amorphous HfO₂ surface with an OH density of 6.7 nm⁻², reaction C8H11O3Si* + H2O → C8H12O3Si + OH* at a full inhibitor layer of trimethoxy(phenyl)silane (bound by SiPh(OMe)3 + H* → SiC8H11O2* + CH4O; 2.5 per nm²), at a gas pressure of 10 Pa, in a 1.19 nm² simulation cell by transition-state theory on optB88-vdW//r²SCAN+rVV10 (remark: r2SCAN+rVV10 missed its lab check on layers' densities and losses; a higher saddle may lie on the way; an unconfirmed saddle; one patch of a glass that a learned potential made; with estimated vibrations) -> k_B T² d ln k/dT for the reaction from the adsorbed state at 250 °C 1.05 eV, log k (base 10, k in s⁻¹) for the surface reaction from the adsorbed state at 250 °C 5.2, base-10 logarithm of the reactive sticking coefficient, 250 °C -8.4